Computed values

Compound	Space group	System	Functional	Result	experimental value
rock-salt AlSb	-	-	DFT-PBE	calculated density 5.197 g/cm3; average nearest-neighbor distance ⟨dNN⟩ 2.875 angstrom; a-axis lattice constant 5.750 angstrom; ⟨d⟩ from the Al site to its 6 NNs 2.875 angstrom	AlSb (F-43m): density = 4218 kg/m³ (298 K)
Li2NbBiO6	R-3	+1.6% isotropic strain within the (0001) plane	PET-OMat-S+D3(BJ) (machine-learned potential)	atomic volume 11.6 Å³ per atom	-